{"formula": "Si(111), with one OH on each top Si atom", "case": "reaction O-H* + SiMe3(NMe2) → O-SiMe3* + HNMe2 (first ligand exchange), 1.15 nm² cell", "xc": "RPBE//r²SCAN+rVV10", "remark": "r2SCAN+rVV10 missed its lab check on barriers", "Ea,fwd, largest local-minimum-to-saddle rise [eV]": 1.08, "apparent activation energy (TS relative to the separated reactants) [eV]": 1.26, "reverse reaction barrier, largest minimum-to-saddle-point rise [eV]": 1.47}
{"formula": "Ge(001)-(2×1):H surface, apart from the reacting sites", "case": "reaction Si2H5* + H* → SiH2* + SiH4(g) (elimination from an adsorbed fragment; the group's SiH3 leaves with the other site's H, and its Si atom bonds to that site) at neighbouring atoms of two dimers in one row (Ge-Si2H5 and Ge-H), 2.56 nm² cell", "xc": "rev-vdW-DF2//r²SCAN+rVV10", "remark": "not checked against measurements; a lower path may exist", "activation barrier [eV]": 2.19, "reverse activation energy from the adsorbed products [eV]": 1.48}
{"formula": "α-cristobalite SiO2(101) with 4.9 single silanols per nm²", "case": "reaction O-GeCl3* + NH3 → O-GeCl2(NH2)* + HCl (co-reactant's ligand exchange; following O-H* + GeCl4 → O-GeCl3* + HCl; the grafted Ge is bonded to one O of the surface), 1.63 nm² cell", "xc": "HSE06-D3(BJ)//r²SCAN+rVV10", "remark": "r2SCAN+rVV10 missed its lab check on barriers", "barrier height ΔE‡ referenced to the adsorbed reactant state [eV]": 0.75, "ΔE‡ relative to separated reactants [eV]": -0.08, "reverse activation energy relative to the adsorbed products [eV]": 0.21, "overall Ea (max. rise from any state to a later state, incl. desorption) [eV]": 1.02}
{"formula": "β-Si3N4(0001) with NH2 at 6.0 × 10¹⁴ cm⁻² and NH at 6.0 × 10¹⁴ cm⁻²", "case": "reaction N-Ta(NMe2)4* + N2H4 → N-Ta(NMe2)3(NHNH2)* + HNMe2 (co-reactant's ligand exchange; following N-H* + Ta(NMe2)5 → N-Ta(NMe2)4* + HNMe2; the grafted Ta is bonded to one NH of the surface), 1.50 nm² cell", "xc": "RPBE//r²SCAN+rVV10", "remark": "r2SCAN+rVV10 missed its lab check on barriers; a higher saddle may lie on the way", "barrier height ΔE‡ referenced to the adsorbed reactant state [eV]": 1.49, "ΔE‡ relative to separated reactants [eV]": 1.68, "reverse activation energy relative to the adsorbed products [eV]": 0.41, "overall Ea (max. rise from any state to a later state, incl. desorption) [eV]": 1.68}